Simulation summary

Calculations on a Ta_Hf center in tetragonal HfNi2ZnAl4 intermetallic (No. 139) (1 in 4) with optB88-vdW (remark: doubtful: it includes the strain energy of another functional's geometry) yield a substitution energy of 0.7 eV.